First-principles data

When VTaCSe2 in P3m1 (+0.75% biaxial strain in the (11-20) plane) is calculated with r2SCAN+D3(BJ) (remark: without LO-TO splitting), the highest zone-center phonon is 587 cm⁻¹. When SnTiZn2O6 in R3 (lattice fixed to that of Zn2TiGeO6) is calculated with SevenNet-l3i5+D3(BJ) (machine-learned potential) (remark: without LO-TO splitting), the highest zone-center phonon is 797 cm⁻¹. When PtSnHfSe6 in R3 (at 1.5 GPa) is calculated with HSE06+D3(BJ) (remark: without LO-TO splitting), the highest zone-center phonon is 244 cm⁻¹. We ran PET-OMat-S (machine-learned potential) on Bi3AuCo in P21/m (remark: without LO-TO splitting) and found that its highest zone-center phonon is 204 cm⁻¹.